First-principles data

formula  symmetry  functional  remark  ΔH_mix relative to ScPtPdIn (F-43m) and ZrPtPdIn (F-43m) [meV/atom]
Zr2ScPt3Pd3In3  No. 44  r²SCAN  doubtful: the cell and its end members may not have kept one structure  0.037